DFT results

With r2SCAN meta-GGA, we obtain for the (110) surface of Ca9Y2O12 (Cmcm) a surface energy of 1.39 J/m^2.
Calculations on the (210) surface of Heusler Rh2MnSi with r2SCAN meta-GGA yield a surface energy of 1.98 J/m^2.
With r2SCAN meta-GGA, we obtain for the (001) surface of rubidium cadmium oxide (Rb2CdO2) (I4/mmm, #139) a surface energy of 0.24 J/m^2.
Calculations on the (12-3) surface of NaSr4GaAs2Te3 (P21/c, #14) with r2SCAN+rVV10 yield a surface energy of 0.43 J/m^2.
With r2SCAN+rVV10, we obtain for the (001) surface of InAlOTe2 (Cm, #8) a surface energy of 0.13 J/m^2.
With GGA-PBEsol, we obtain for the (101) surface of Ba2Sc2O5 (P4/mmm) a surface energy of 0.79 J/m^2.
Calculations on the (10-11) surface of BaEuO2 (R-3m) with r2SCAN meta-GGA yield a surface energy of 0.62 J/m^2.
Calculations on the (10-2) surface of TiTa3Si2 (P21/m) with r2SCAN meta-GGA yield a surface energy of 2.70 J/m^2.